Simulation summary

Within r²SCAN+U, CuPd$_3$F$_9$ [#9] is found to have a closest Cu–F contact distance of 1.89 Å and a closest Pd–F contact distance of 1.89 Å.
Within r2SCAN meta-GGA, Na$_2$Hf(PO$_4$)$_2$ [#147] is found to have an electric field gradient V$_{zz}$ at Na of -1.84 ×10²¹ V/m², an asymmetry parameter η of the Na EFG tensor of 0.00, a size of the Na NMR quadrupolar coupling C$_Q$ of 4.62 MHz, a position of the highest-frequency peak in the sodium NQR spectrum of 2.31 MHz, an electric field gradient V$_{zz}$ at Hf of -5.28 ×10²¹ V/m² and an asymmetry parameter η of the Hf EFG tensor of 0.00.
K$_3$Dy$_2$YO$_6$ [#12] was studied in r2SCAN meta-GGA, where its conduction-band density-of-states effective mass equals 1.5 m0, its effective DOS N$_c$ (T = 300 K) equals 4.7e+19 cm⁻³, its ΔE to next CB equals 0.74 eV, its effective mass of holes equals 2.3 m0, its hole density-of-states effective mass equals 4.4 m0 and its effective density of states at the valence band edge at room temperature equals 2.3e+20 cm⁻³.
Within r2SCAN meta-GGA, SrCuAs$_2$ [#63] is found to have an interband part of Im ε(ω) at a photon energy of 3 eV of 8.0 and an interband part of Im ε(ω) at a photon energy of 5 eV of 7.9.
Within r2SCAN meta-GGA, Ta$_4$W [#87] is found to have a mean net atomic charge of Ta from Bader analysis of 0.22 e and a mean net atomic charge of W from Bader analysis of -0.87 e.
PaPu$_2$Zn$_6$ [#166] was studied in r2SCAN meta-GGA, where its V/N equals 18.6 Å3/atom.
Tl$_2$Hg$_3$Br$_8$ [#12] was studied in r²SCAN+rVV10, where its closest Hg–Br contact distance equals 2.46 Å and its closest Tl–Br contact distance equals 3.29 Å.
La2Au3GaGe4 [P-4m2] was studied in r2SCAN meta-GGA, where its ħω_p (intraband, unscreened) equals 3.24 eV, its lowest unscreened intraband plasma energy over electric-field directions equals 2.49 eV, its energy of the lowest plasmon mode equals 13.15 eV, its −ε′/ε″ (633 nm) equals 0.07, its total solar absorptance of an opaque surface equals 38 % and its visible light transmittance of a 10 nm film equals 20 %.
YAs$_3$O$_9$ [#9] was studied in HSE06 hybrid DFT, where its calculated energy band gap equals 5.46 eV.
Ba2Ca2Sb2F [I4/mmm] was studied in r²SCAN+rVV10, where its width of the photon-energy range with hyperbolic dispersion equals 0.00 eV and its mean interband ε″ (800–2500 nm) equals 2.9.
Within r2SCAN meta-GGA, CaLa$_2$Au$_3$ [#65] is found to have a V/N of 25.9 Å3/atom.
Hf$_4$ZnPN$_2$ [#187] was studied in r2SCAN meta-GGA, where its electron occupation of the 5d subshell per hafnium atom equals 2.8, its normalized first moment of the occupied Hf 5d projected density of states about E$_F$ equals -3.17 eV, its electron occupation of the 3d subshell per zinc atom equals 9.9, its normalized first moment of the occupied Zn 3d projected density of states about E$_F$ equals -6.92 eV, its electron occupation of the 3p subshell per phosphorus atom equals 3.7 and its normalized first moment of the occupied P 3p projected density of states about E$_F$ equals -3.70 eV.
K3Cr11S18 [C2/m] was studied in r2SCAN meta-GGA, where its mean K Bader volume equals 21.2 Å³, its mean Cr Bader volume equals 9.6 Å³ and its mean S Bader volume equals 24.2 Å³.
TeSO$_4$ [#9] was studied in r²SCAN + spin-orbit coupling, where its band gap E$_g$ including spin-orbit coupling (r2SCAN) equals 3.19 eV.
BaCaAg$_2$Bi$_2$ [#164] was studied in r²SCAN+rVV10, where its PDOS(E$_F$) of barium 5d orbitals per eV per atom of Ba equals 0.017, its PDOS(E$_F$) of calcium 3d orbitals per eV per atom of Ca equals 0.016, its PDOS(E$_F$) of silver 4d orbitals per eV per atom of Ag equals 0.003, its PDOS(E$_F$) of bismuth 6s orbitals per eV per atom of Bi equals 0.003 and its PDOS(E$_F$) of bismuth 6p orbitals per eV per atom of Bi equals 0.013.
Within r²SCAN+rVV10, Fr$_2$Al$_2$Sb$_3$ [#12] is found to have a DOS at E$_F$ with SOC of 0.23 per eV per atom.